{"compound": "Cr₁₀MnCu", "space_group": "C2/m, #12", "method": "SevenNet-l3i5 (machine-learned potential)", "bulk modulus K [GPa]": 207}
{"compound": "La₃Ge", "space_group": "Pm-3m, #221", "method": "LDA", "bulk modulus K [GPa]": 56}
{"compound": "CaWSe4", "space_group": "I41/a", "method": "r2SCAN", "bulk modulus K [GPa]": 33}
{"compound": "SrCuIn2Ge", "space_group": "I4mm", "method": "HSE06", "bulk modulus K [GPa]": 55}